Simulation summary

single gas-phase pair of neutral Na and Mn atoms, lowest-energy state found, with respect to the isolated atoms | scalar-relativistic Hartree-Fock (remark: not checked against measurements) | two-body interaction energy at 1.6 Å separation 7.507 eV | two-body interaction energy at 1.8 Å separation 4.652 eV | two-body interaction energy at 2 Å separation 2.947 eV | two-body interaction energy at 2.2 Å separation 1.828 eV | two-body interaction energy at 2.4 Å separation 1.081 eV | two-body interaction energy at 2.6 Å separation 0.599 eV
single gas-phase pair of neutral Zn and Br atoms, lowest-energy state found, with respect to the isolated atoms | scalar-relativistic Hartree-Fock (remark: not checked against measurements) | two-body interaction energy at 2 Å separation -0.778 eV | two-body interaction energy at 2.2 Å separation -1.503 eV
single gas-phase pair of neutral Mn and Zr atoms, lowest-energy state found, with respect to the isolated atoms | scalar-relativistic MP2 (remark: not checked against measurements) | two-body interaction energy at 0.8 Å separation 291.6 eV | two-body interaction energy at 0.9 Å separation 164.3 eV | two-body interaction energy at 1 Å separation 93.44 eV | two-body interaction energy at 1.1 Å separation 52.04 eV | two-body interaction energy at 2 Å separation 1.187 eV
single gas-phase pair of neutral He and Ru atoms, lowest-energy state found, with respect to the isolated atoms | scalar-relativistic ωB97M-V (remark: not checked against measurements) | two-body interaction energy at 0.07 Å separation 10362.7 eV | two-body interaction energy at 0.1 Å separation 6034.5 eV | two-body interaction energy at 0.125 Å separation 4167.6 eV | two-body interaction energy at 0.15 Å separation 3018.3 eV | two-body interaction energy at 0.2 Å separation 1765.9 eV | two-body interaction energy at 0.25 Å separation 1147.8 eV
single gas-phase pair of neutral O and Cd atoms, lowest-energy state found, with respect to the isolated atoms | scalar-relativistic PBE0 (remark: not checked against measurements) | two-body interaction energy at 1.1 Å separation 33.37 eV | two-body interaction energy at 1.2 Å separation 19.85 eV | two-body interaction energy at 1.3 Å separation 11.32 eV | two-body interaction energy at 1.4 Å separation 5.999 eV | two-body interaction energy at 1.5 Å separation 2.756 eV | two-body interaction energy at 1.6 Å separation 0.875 eV
single gas-phase pair of neutral Mg and Rb atoms, lowest-energy state found, with respect to the isolated atoms | scalar-relativistic r2SCAN (remark: not checked against measurements) | two-body interaction energy at 0.2 Å separation 8466.1 eV | two-body interaction energy at 0.25 Å separation 5298.9 eV | two-body interaction energy at 0.3 Å separation 3462.8 eV | two-body interaction energy at 0.35 Å separation 2360.8 eV | two-body interaction energy at 0.4 Å separation 1678.2 eV | two-body interaction energy at 0.45 Å separation 1237.6 eV
single gas-phase pair of neutral P and Ga atoms, lowest-energy state found, with respect to the isolated atoms | scalar-relativistic LDA (remark: not checked against measurements) | two-body interaction energy at 1.8 Å separation -1.488 eV | two-body interaction energy at 2 Å separation -2.519 eV
single gas-phase pair of neutral B and Zr atoms, lowest-energy state found, with respect to the isolated atoms | scalar-relativistic r2SCAN (remark: not checked against measurements; r2SCAN's free Zr atom has a configuration that isn't the lowest in CCSD(T)) | two-body interaction energy at 1.3 Å separation 6.315 eV | two-body interaction energy at 1.4 Å separation 2.754 eV | two-body interaction energy at 1.5 Å separation 0.481 eV | two-body interaction energy at 1.6 Å separation -0.931 eV | two-body interaction energy at 1.8 Å separation -2.253 eV